Calculated properties

Na4CdHgSn2Se8 (P-42m) by r2SCAN+rVV10 (remark: doubtful: it includes the strain energy of another functional's geometry) → formation energy per atom -0.8 eV/atom
tetragonal YAu<sub>2</sub>Ga<sub>2</sub> (I4/mmm), Li<sub>Ga</sub>, 1/10 substitution by r2SCAN+D3(BJ)+SOC → DOS within ~0.4 eV of E<sub>F</sub> 0.427 states/eV per atom
hexagonal MgLaPd (P-62m), Mg<sub>La</sub>[0], supercell of 27 atoms by r2SCAN → DOS within ~0.4 eV of E<sub>F</sub> 0.687 states/eV per atom
hexagonal PdZn<sub>5</sub> (P-62m) by MS-PBEl (remark: doubtful: it includes the strain energy of another functional's geometry) → formation energy per atom -0.2 eV/atom
Ca6Al2O (C2/m), S substituting for O, 1 in 4 by PBEsol → energy of substitution 2.6 eV
trigonal Ir<sub>5</sub>Rh<sub>2</sub>Co<sub>7</sub> (P3m1) by TPSS → DOS within ~0.4 eV of E<sub>F</sub> 1.164 states/eV per atom, spin polarisation near the Fermi level -14.46 %, largest local spin magnetic moment μ<sub>spin</sub> 1.887 μB
triclinic Ga<sub>2</sub>ScIn<sub>3</sub>N<sub>6</sub> (P1) by r2SCAN → E<sub>mix</sub> (ref. GaIn<sub>2</sub>N<sub>3</sub> and GaSc<sub>2</sub>N<sub>3</sub>, both Imm2) -1.742 meV per atom
hexagonal SrTiSn<sub>3</sub>(11-20) surface (P6<sub>3</sub>/mmc), 10.4-Å-thick slab by vdW-DF-cx (remark: doubtful: it includes the strain energy of another functional's geometry) → γ<sub>surf</sub> 1.1 J m-2